| formula | symmetry | system | method | remark | result |
|---|---|---|---|---|---|
| Ti7V | P-6m2 | - | MEAM (force field) | - | shear modulus (VRH average) 42.28 GPa; Young's modulus (Voigt–Reuss–Hill average) 112.8 GPa; elastic constant C11 162.4 GPa; elastic constant C12 93.38 GPa; elastic constant C13 74.71 GPa; elastic constant C33 209.8 GPa |
| β-SrSi2 | I41/amd | - | PET-OMat-S (machine-learned potential) | - | shear modulus (VRH average) 35.21 GPa; Young's modulus (Voigt–Reuss–Hill average) 87.16 GPa; structural energy difference relative to the P4332 form -22.35 meV atom⁻¹; Hill-averaged Poisson ratio 0.238; speed of sound (longitudinal, polycrystalline) 5.443 km s⁻¹; v_t (polycrystal) 3.193 km s⁻¹ |
| Y3Sc4N7 | C2/m | C2/m ordered phase, 48% dissimilar pairs | PET-OMAD-S (machine-learned potential) | - | shear modulus (VRH average) 136.3 GPa; Young's modulus (Voigt–Reuss–Hill average) 325.2 GPa; Hill-averaged Poisson ratio 0.193; speed of sound (longitudinal, polycrystalline) 8.329 km s⁻¹; v_t (polycrystal) 5.138 km s⁻¹; θ_D from the mean sound velocity 726.9 K |
| MgNb2O6 | Cmmm | - | SevenNet-0 (machine-learned potential) | - | shear modulus (VRH average) 70.87 GPa; Young's modulus (Voigt–Reuss–Hill average) 185.4 GPa; energy relative to the ordered P42/mnm structure 28.80 meV atom⁻¹ |
| In2Ga2N3As | Cm | - | PET-OMAD-S (machine-learned potential) | - | shear modulus (VRH average) 46.97 GPa; Young's modulus (Voigt–Reuss–Hill average) 122.2 GPa |
| ordered CdS0.5Se0.5 | P4/mmm | - | DFT (LDA) | - | shear modulus (VRH average) 36.89 GPa; Young's modulus (Voigt–Reuss–Hill average) 96.74 GPa; elastic constant C11 130.8 GPa; elastic constant C12 71.75 GPa; elastic constant C13 54.31 GPa; elastic constant C33 147.0 GPa |
| Sc2CS | P3m1 | - | PET-OMat-S (machine-learned potential) | - | shear modulus (VRH average) 23.57 GPa; Young's modulus (Voigt–Reuss–Hill average) 64.37 GPa; elastic constant C11 111.1 GPa; elastic constant C12 62.92 GPa; elastic constant C13 62.36 GPa; elastic constant C33 121.0 GPa |
| Ru2MoSi6 | I4/mmm | - | MACE-MPA-0 (machine-learned potential) | - | shear modulus (VRH average) 84.79 GPa; Young's modulus (Voigt–Reuss–Hill average) 222.1 GPa; elastic constant C11 266.5 GPa; elastic constant C12 192.6 GPa; elastic constant C13 127.2 GPa; elastic constant C33 325.1 GPa |
| CoPt2Cu | Pmmm | - | EAM (force field) | - | shear modulus (VRH average) 59.70 GPa; Young's modulus (Voigt–Reuss–Hill average) 163.9 GPa; Hill-averaged Poisson ratio 0.373; speed of sound (longitudinal, polycrystalline) 4.218 km s⁻¹; v_t (polycrystal) 1.898 km s⁻¹; θ_D from the mean sound velocity 272.1 K |
| HfTiV2N4 | P2/m | - | GFN1-xTB (tight binding) | doubtful: it relaxed to a cell whose proportions differ from the given one's by over 8% | shear modulus (VRH average) 101.2 GPa; Young's modulus (Voigt–Reuss–Hill average) 261.1 GPa; Hill-averaged Poisson ratio 0.290; speed of sound (longitudinal, polycrystalline) 6.067 km s⁻¹; v_t (polycrystal) 3.299 km s⁻¹; θ_D from the mean sound velocity 535.2 K |
| YGaN2 | R-3m | - | PET-MAD-S 1.6 (machine-learned potential) | - | shear modulus (VRH average) 60.11 GPa; Young's modulus (Voigt–Reuss–Hill average) 162.6 GPa; elastic constant C11 327.2 GPa; elastic constant C12 138.6 GPa; elastic constant C13 94.20 GPa; elastic constant C33 351.0 GPa |
| NbRu3O8 | R-3 | - | GFN1-xTB (tight binding) | - | shear modulus (VRH average) 23.83 GPa; Young's modulus (Voigt–Reuss–Hill average) 67.79 GPa; elastic constant C11 179.7 GPa; elastic constant C12 116.9 GPa; elastic constant C13 124.2 GPa; elastic constant C33 230.2 GPa |